DFT results

amorphous Al<sub>2</sub>O<sub>3</sub> on an amorphous InGaZn<sub>4</sub>O<sub>7</sub> substrate, O vacancy with added F (charge +1; 2.1 Å into the amorphous Al2O3 from the interface; nearest its centre are F at 0.0 Å, Al at 1.8 Å and Al at 2.3 Å) in a stack / PBEsol on HSE06 geometries (remark: atoms' shifts narrowly missed their lab check; one small model of the interface) / initial-state O 1s binding energy shift due to the defect, for a single atom 3.1 Å from the defect centre 0.39 eV
o-phase Hf<sub>0.5</sub>Zr<sub>0.5</sub>O<sub>2</sub>(100) on an amorphous SiO<sub>2</sub> layer, O vacancy with added Cl (charge +3; 0.5 Å into the amorphous SiO2 from the interface; nearest its centre are Cl at 0.0 Å, O at 1.7 Å and O at 2.4 Å) in a stack / PBEsol on HSE06 geometries (remark: atoms' shifts narrowly missed their lab check; one small model of the interface; the alloy is an ordered stand-in) / defect-induced chemical shift of the oxygen 1s binding energy (initial state, one atom, 3rd highest value among 4 environments at 3.5 Å from the defect centre) 0.69 eV / defect-induced initial-state O 1s binding-energy shift for one atom 3.5 Å from the defect center (2nd highest value among 4 site types at that distance) 0.86 eV / defect-induced chemical shift of the oxygen 1s binding energy (initial state, one atom, highest value among 4 environments at 3.5 Å from the defect centre) 1.11 eV